Simulation summary

- wurtzite BeO [P63mc], Vac_Be–Vac_O complex, lowest-energy configuration for each charge state: DD-r²SCAN (remark: not checked against measurements) min eig(P_ij), elastic dipole tensor, q = -1, E_F − E_VBM = 0 (positive for expansion) -0.4 eV, intermediate principal value of the elastic dipole tensor (positive = expansive) for charge state -1, Fermi level at the VBM 6.2 eV, P_max(q = -1, E_F = E_VBM), largest eigenvalue of the elastic dipole tensor (positive = expansion) 6.4 eV
- AlN, Ti_Al defect, lowest-energy configuration for each charge state: r2SCAN (remark: not checked against measurements) min eig(P_ij), elastic dipole tensor, q = +1, E_F − E_VBM = 0 (positive for expansion) 1.6 eV, intermediate principal value of the elastic dipole tensor (positive = expansive) for charge state +1, Fermi level at the VBM 1.6 eV, P_max(q = +1, E_F = E_VBM), largest eigenvalue of the elastic dipole tensor (positive = expansion) 7.8 eV
- α-Al2O3, Zr_i defect, at the global minimum of its migration energy profile: r2SCAN (remark: a rival form or path lies close; not checked against measurements) min eig(P_ij), elastic dipole tensor, q = +2, E_F − E_VBM = 0 (positive for expansion) 36.8 eV, intermediate principal value of the elastic dipole tensor (positive = expansive) for charge state +2, Fermi level at the VBM 36.8 eV, P_max(q = +2, E_F = E_VBM), largest eigenvalue of the elastic dipole tensor (positive = expansion) 62.3 eV
- khatyrkite (Al2Cu), Au_Cu defect: r2SCAN (remark: not checked against measurements) P_min, lowest principal value of the elastic dipole tensor P_ij (P > 0 for expansion) 5.7 eV, intermediate principal elastic dipole component (sign convention: positive = expansive) 5.7 eV, largest eigenvalue of the defect force-dipole tensor (positive when the defect expands the lattice) 8.0 eV
- HfZrO4 [Pc], vacancy of Zr, an ordered alloy, in its lowest form at each charge: r2SCAN (remark: not checked against measurements) min eig(P_ij), elastic dipole tensor, q = -2, E_F − E_VBM = 0 (positive for expansion) -4.0 eV, intermediate principal value of the elastic dipole tensor (positive = expansive) for charge state -2, Fermi level at the VBM 7.6 eV, P_max(q = -2, E_F = E_VBM), largest eigenvalue of the elastic dipole tensor (positive = expansion) 18.2 eV
- beta-Si3N4, Ta_Si defect, lowest-energy configuration for each charge state: HSE06 (remark: the spin is unsure; not checked against measurements) min eig(P_ij), elastic dipole tensor, q = -1, E_F − E_VBM = 0 (positive for expansion) 9.5 eV, intermediate principal value of the elastic dipole tensor (positive = expansive) for charge state -1, Fermi level at the VBM 22.9 eV, P_max(q = -1, E_F = E_VBM), largest eigenvalue of the elastic dipole tensor (positive = expansion) 23.3 eV
- hexagonal La2O3 [P-3m1], N_O–Vac_La complex, lowest-energy configuration for each charge state: HSE06 (remark: the supercell may bias an open shell's anisotropy; not checked against measurements) min eig(P_ij), elastic dipole tensor, q = +1, E_F − E_VBM = 0 (positive for expansion) -1.4 eV, intermediate principal value of the elastic dipole tensor (positive = expansive) for charge state +1, Fermi level at the VBM 0.8 eV, P_max(q = +1, E_F = E_VBM), largest eigenvalue of the elastic dipole tensor (positive = expansion) 6.1 eV
- beta-Ga2O3, Li_Ga–Vac_O complex, lowest-energy configuration for each charge state: r2SCAN (remark: not checked against measurements) minimum principal component of the elastic dipole tensor for q = 0 (positive = expansive) -1.1 eV, second-largest principal component of the elastic dipole tensor for charge state 0 (positive if the defect expands the lattice) 2.6 eV, P_1 in the 0 charge state (elastic dipole principal values ordered P_1 ≥ P_2 ≥ P_3, positive for dilatation of the crystal) 4.3 eV
- GaN, W_Ga defect, lowest-energy configuration for each charge state: r2SCAN (remark: not checked against measurements) min eig(P_ij), elastic dipole tensor, q = +2, E_F − E_VBM = 0 (positive for expansion) 2.1 eV, intermediate principal value of the elastic dipole tensor (positive = expansive) for charge state +2, Fermi level at the VBM 9.9 eV, P_max(q = +2, E_F = E_VBM), largest eigenvalue of the elastic dipole tensor (positive = expansion) 12.0 eV
- cubic C [Fd-3m], Tc_C defect, lowest-energy configuration for each charge state: r2SCAN minimum principal component of the elastic dipole tensor for q = 0 (positive = expansive) 35.8 eV, second-largest principal component of the elastic dipole tensor for charge state 0 (positive if the defect expands the lattice) 35.8 eV, P_1 in the 0 charge state (elastic dipole principal values ordered P_1 ≥ P_2 ≥ P_3, positive for dilatation of the crystal) 41.9 eV
- m-HfO2, Ag_i defect, lowest-energy configuration for each charge state: DD-r²SCAN (remark: not checked against measurements) min eig(P_ij), elastic dipole tensor, q = +1, E_F − E_VBM = 0 (positive for expansion) 8.2 eV, intermediate principal value of the elastic dipole tensor (positive = expansive) for charge state +1, Fermi level at the VBM 15.9 eV, P_max(q = +1, E_F = E_VBM), largest eigenvalue of the elastic dipole tensor (positive = expansion) 19.3 eV
- sphalerite (ZnS), Cl_S–H_i complex, lowest-energy configuration for each charge state: r2SCAN (remark: not checked against measurements) minimum principal component of the elastic dipole tensor for q = 0 (positive = expansive) -0.1 eV, second-largest principal component of the elastic dipole tensor for charge state 0 (positive if the defect expands the lattice) 6.5 eV, P_1 in the 0 charge state (elastic dipole principal values ordered P_1 ≥ P_2 ≥ P_3, positive for dilatation of the crystal) 6.5 eV